With r2SCAN meta-GGA, we obtain for BaSrNb2O6 (space group P4/mmm, tetragonal) (+4.5% shear strain between [110] and [001]) an avg. NN distance rNN of 2.190 Å, a d_min(Nb–first shell) of 2.034 Å and a distance from Nb to its farthest first-shell neighbor of 2.036 Å.
With r²SCAN+rVV10, we obtain for SiC (space group P-6m2) a CBM effective mass of 0.42 mₑ. Measurements on SiC (phase not stated) find an electron mass of 0.6 m_e.